{"formula": "diamond cubic Si", "sg": "Fd-3m", "case": "Zn on Si's site next to interstitial Cu, charge +1, spin 1, about C3v symmetry, nucleus: Si with 1 Zn at 2.27 Å and 3 Si at 2.33 Å, 4.11 Å from the atom with the most spin", "xc": "HSE06", "remark": "the ground state is unsure; probably depends on the cell's size; the isotropic part lacks core polarization", "principal ²⁹Si hyperfine value (smallest in size) [MHz]": 5.45, "principal ²⁹Si hyperfine value (middle in size) [MHz]": 5.45, "principal ²⁹Si hyperfine value (largest in size) [MHz]": 8.21}
{"formula": "[Cu(NH3)5]2+ cation in aqueous media", "case": "square pyramidal, doublet", "xc": "ωB97M-V/SMD//B3LYP-D4 with no outer waters", "lowest Wiberg bond order from Cu to ammonia": 0.09, "highest Wiberg bond order from Cu to ammonia": 0.23}
{"formula": "one iridium atom on a suspended hexagonal BN single layer with a four-atom nanopore centred on a missing B site, its three neighbours also missing", "xc": "HSE06+rVV10 on r2SCAN+rVV10 geometries", "remark": "the same calculation in r2SCAN+rVV10 missed its lab check", "binding energy (at its deepest site, against the free atom, positive if bound) [eV]": 5.85, "energy relative to the free atom (at the transition state for passing through) [eV]": -5.86, "energy relative to an adatom on the pristine sheet (at its deepest site) [eV]": -4.95, "energy relative to an adatom on the pristine sheet (at the transition state for passing through) [eV]": -4.96}
{"formula": "initially bare MgO(100), after adsorbing 11.4 HF per nm²", "case": "reaction HF(g) → HF(surface, split or whole), 1.41 nm² cell", "xc": "HSE06//r2SCAN+rVV10", "remark": "not checked against measurements; a rebuilt layer, which a real surface needn't reach", "mean reaction energy (from zero up to this coverage) [eV]": -1.56, "mean reaction energy (from 8.5 per nm² up to this coverage) [eV]": -1.21}
{"formula": "Ru", "sg": "P63/mmc", "case": "(40-41) surface, unreconstructed, terrace ending in a close pair of planes, vicinal to (10-10), lowest-energy edge termination in PBEsol, whose least coordinated atom is Ru with 8 neighbours", "xc": "LDA on rescaled PBEsol geometries", "remark": "not checked against measurements", "surface energy [J/m²]": 3.63}
{"formula": "CHCHCCHCH* → CHCHC* + C2H2* on Ni-terminated δ-Ni2Si(100) (lattice parameters b < a < c)", "xc": "rev-vdW-DF2", "C-C distance in the transition state (breaking bond) [Å]": 2.02, "magnitude of the transition state's imaginary frequency (rigid slab) [cm-1]": 156, "net Bader charge on the adsorbate in the transition state [e]": -2.34, "zero-point correction to the forward barrier [eV]": -0.08}
{"formula": "Al7BN8", "sg": "Cm, #8", "case": "C_Al, ordered-alloy cell, site 4b, N coordination number 4, mean interatomic distance to these N atoms 1.90 Å", "xc": "G₀W₀@r2SCAN + r2SCAN relaxation energies", "remark": "the host's gap may be too narrow; not converged with the cell's size; not checked against measurements", "transition level above valence band (+1/-1) [eV]": 3.74}
{"formula": "single P-for-Co substitution 1.9 Å under the mixed Co–Si termination of CoSi2(110)", "xc": "BEEF-vdW on rescaled rev-vdW-DF2 geometries", "remark": "the same calculation in rev-vdW-DF2 missed its lab check on pure metals", "substitution energy (P taken from gaseous PH3 minus 3/2 H2, Co returned to ferromagnetic solid Co) [eV]": 1.31, "segregation energy (from the like site 3.8 Å deep, negative if this site is favored) [eV]": -0.16}
{"formula": "amorphous Si2N2O with 1.7 NH2, 3.4 OH and 3.4 NH per nm²", "case": "reaction N-H* + SiH4 → N-SiH3* + H2, 1.18 nm² cell, gas at 10 Pa", "xc": "transition-state theory on optB88-vdW//r2SCAN+rVV10", "remark": "r2SCAN+rVV10 missed its lab check on sticking probabilities; its edge-sharing tetrahedra may be unusually reactive; one patch of a glass that a learned potential made; the slab has a lower form; with estimated vibrations", "log10 of the net rate per site in s⁻¹, ignoring competing reactions (150 °C)": -13.1, "log10 of the net rate per site in s⁻¹, ignoring competing reactions (250 °C)": -10.5, "log10 of the net rate per site in s⁻¹, ignoring competing reactions (350 °C)": -8.6, "log10 of the net rate per site in s⁻¹, ignoring competing reactions (450 °C)": -7.3}
{"formula": "Ca/Si co-substituted wurtzite AlN with cation-site fractions of 25% Ca and 25% Si", "case": "zero stress, one Al24Ca12Si12N48 special quasirandom structure (SQS)", "xc": "r2SCAN+rVV10", "density [g/cm³]": 3.210, "effective polar phonon frequency (perpendicular to c) [cm-1]": 524, "effective polar phonon frequency (along c) [cm-1]": 468}
{"formula": "InGaZnO4", "sg": "P2/m", "case": "Ag on Ga's site, with its cations ordered, net spin 1 μB at charge -1 and 0 μB at charge -2", "xc": "HSE06", "remark": "such values missed their lab check", "emission width at 0 K (hole capture at charge -2) [eV]": 0.46}
{"formula": "Ta(NMe2)5 adsorbed on fluorinated monoclinic ZrO2(-111), with 18.0 F per nm²", "case": "molecular adsorption, coverage 0.75 nm⁻²", "xc": "r2SCAN+rVV10", "remark": "the surface is metastable, as it has a lower form; a bond of the surface opens", "shortest bond from adsorbate C to surface Zr [Å]": 2.56, "shortest bond from adsorbate H to surface Zr [Å]": 2.35, "shortest bond from adsorbate N to surface Zr [Å]": 2.19, "shortest bond from adsorbate Ta to surface F [Å]": 2.10, "largest change in Ta-N bond length on adsorption [Å]": 0.244, "largest change in C-N bond length on adsorption [Å]": 0.029}
{"formula": "the reaction CHCO* → CH* + CO* on Pt(111)", "xc": "r2SCAN+rVV10//rev-vdW-DF2", "remark": "the same calculation in rev-vdW-DF2 missed its lab check", "activation barrier from the adsorbed reactant [eV]": 0.69}
{"formula": "the reaction AlHI2* → AlI2* + H* on Al/Ni-terminated NiAl(110)", "xc": "harmonic transition-state theory on rev-vdW-DF2", "remark": "this method missed its lab check on barriers", "log10 of the forward rate constant in s⁻¹ (200 °C)": 12.9, "log10 of the forward rate constant in s⁻¹ (300 °C)": 13.0, "log10 of the forward rate constant in s⁻¹ (400 °C)": 13.0, "log10 of the backward rate constant in s⁻¹ (300 °C, per site at unit coverages)": 11.5, "log10 of the reaction probability per collision from the gas (300 °C)": 0.0}
{"formula": "HF2⁻-induced splitting of Ge(GeH3)2(OH)-SiH3 (SiGe model cluster) at its Ge–Si bond under aqueous conditions", "case": "3 more waters included explicitly, 1 mol dm⁻³ etchant, proceeds directly with no adduct", "xc": "ωB97M-V/C-PCM//B3LYP-D4", "remark": "this method missed its lab check; ωB97M-V's barriers for Ge and SiGe are far above those from measured etch rates", "Gibbs energy barrier at 25 °C (largest rise from the reactants or any minimum reached first) [kJ/mol]": 146.6, "log10 of the Eyring rate per bond in s⁻¹ (25 °C, 1 mol/L of etchant)": -12.9}
{"formula": "OSG network (SiCOH) of composition Si22C22O33H66 with as many CH3 groups as silicon atoms", "case": "one CH4 molecule, most stable location in one simulation box, center-to-nearest-atom distance in undisturbed glass: 2.64 Å, shortest H···H contact: 2.31 Å", "xc": "r2SCAN+rVV10", "remark": "not checked against measurements; the glass is a bond-switching model", "solution energy (from the free gas, negative if bound) [eV]": -0.28, "zero-point correction to the solution energy [eV]": 0.06}
{"formula": "polar orthorhombic (Pca21) Hf0.25Zr0.75O2 with Ge on 3.12% of the cation sites", "case": "stress-free, one quasi-random Zr24Hf7GeO64 cell", "xc": "PBEsol", "remark": "not checked against measurements", "lattice constant a [Å]": 5.260, "lattice constant b [Å]": 5.034, "lattice constant c [Å]": 5.059}
{"formula": "SiF4 adsorbed on bare rutile TiO2(110)", "case": "coverage 0.87 per nm², reacted: split into SiF3 (on O and Ti) and F (on Ti), 1 Si-F bond opened", "xc": "r2SCAN+rVV10", "remark": "not checked against measurements; depends on the slab's thickness; other products may be lower", "reactive adsorption energy from the gas (negative if exothermic) [eV]": -1.63}
{"formula": "a-MoO3 with 4.1 OH/nm² (Mo native oxide model)", "case": "reaction Hf(NMe2)4 → Hf(NMe2)3* + NMe2* (Hf(NMe2)4 = tetrakis(dimethylamido)hafnium) at a full inhibitor layer of (dimethylamino)trimethylsilane (bound by SiMe3(NMe2) + H* → SiC3H9* + C2H7N; 2.7 per nm²), surface cell area 1.46 nm², p = 10 Pa", "xc": "transition-state theory on r2SCAN+rVV10", "remark": "not checked against measurements; a surface atom is drawn up, over an unknown barrier; from a constrained structure, not a true saddle; one patch of a glass that a learned potential made; the product can fall back, so it assumes a further step that takes 1 s; with estimated vibrations", "log10 of the net rate per site in s⁻¹, ignoring competing reactions (150 °C)": -10.7, "log10 of the net rate per site in s⁻¹, ignoring competing reactions (250 °C)": -11.7, "log10 of the net rate per site in s⁻¹, ignoring competing reactions (350 °C)": -12.4}
{"formula": "otherwise unpassivated AlN(11-20) surface", "case": "reaction NH3(g) + H* → NH2* + H2(g) (exchange with a surface group; the molecule's H atom bonds to the surface group's H atom, and the rest of the molecule stays on the surface) at a surface Al atom, cell cross-section 1.07 nm² parallel to the surface", "xc": "RPBE//r2SCAN+rVV10", "remark": "not checked against measurements", "adsorption energy before reaction (negative if bound) [eV]": -1.51, "reaction energy (from the separated reactants to the separated products) [eV]": -0.46, "reaction energy (from the separated reactants to the adsorbed products, before desorption) [eV]": -0.47, "desorption energy of the gaseous product [eV]": 0.01}
{"formula": "Si–H oxidation reaction of Si(OH)2F-H with the HO2⁻ ion in aqueous solution", "case": "3 extra explicit H2O, [etchant] = 1 M, multistep oxidation pathway", "xc": "ωB97M-V/C-PCM//B3LYP-D4", "remark": "this method missed its lab check; the change with temperature is unreliable; probably too high, as this functional overestimates saddles with a long O-O bond", "log10 of the Eyring rate per bond in s⁻¹ (80 °C, 1 mol/L of etchant)": 2.9}
{"formula": "β-Si3N4(0001) bearing 6.0 NH2 groups and 6.0 NH groups per nm²", "case": "reaction N-H* + SiMe3(OMe) → N-SiMe3* + MeOH (first ligand exchange), cell cross-section 1.50 nm² parallel to the surface", "xc": "RPBE//r2SCAN+rVV10", "remark": "r2SCAN+rVV10 missed its lab check on barriers", "activation barrier (from the adsorbed state) [eV]": 2.01, "transition-state energy (relative to the separated reactants) [eV]": 2.22, "reverse barrier (from the adsorbed products) [eV]": 1.18, "overall barrier (largest rise from any state to a later one, desorption included) [eV]": 2.22}
{"formula": "the gas-phase dissociative electron attachment e⁻ + H3PO4 → HOPO2OH + H⁻", "case": "parent molecule: phosphoric acid", "xc": "r2SCAN-D4//ωB97X-D3(BJ)", "remark": "not checked against measurements", "thermochemical threshold energy at 0 K [eV]": 3.72}
{"formula": "gas-phase dissociation TiCpCl⁻ → TiCp + Cl⁻", "xc": "ωB97M-V//ωB97X-D3(BJ)", "remark": "not checked against measurements; a ground state's spin is unsure", "dissociation energy at 0 K [eV]": 2.43}